DFT results

formula; space group; system; theory; result
Ga₃Co₄Mn; R3̄m, rhombohedral; germanium substituting for gallium (14-fold site), on 1 of 12 sublattice sites; OFR2; "DOS within ~0.4 eV of EF 0.583 states/eV per atom; total magnetic moment per cell 20.49 μB; maximum local spin moment 3.073 μB"
AuAsO₃; C2/m, monoclinic; neutral missing oxygen atom (2-fold site), 30-atom supercell, referenced to the pure elements; SevenNet-l3i5 (machine-learned potential); ΔEf 2.10 eV